Crystal & Space group & System & Theory & Result \\
\hline
trigonal Na$_{3}$AlF$_{6}$ & P-31c, #163 & - & DFT-HSE06 & calculated band gap E$_{g}$ 9.18 eV \\
cubic Ti$_{3}$InH$_{3}$ & Pm-3n, #223 & - & DFT-r2SCAN & formation energy from the elements -0.46 eV atom⁻¹ \\
monoclinic Li$_{2}$TiCl$_{6}$ & C2/m, #12 & - & r2SCAN, of the electrons alone, at long wavelengths & Δn 0.128; optical index n 1.893 \\
orthorhombic Ba$_{2}$CdAs$_{2}$ & Ibam, #72 & temperature: 300 & Boltzmann equation in r2SCAN+rVV10 & average κ$_{L}$ at 300 K (BTE, r2SCAN) 1.16 W/mK \\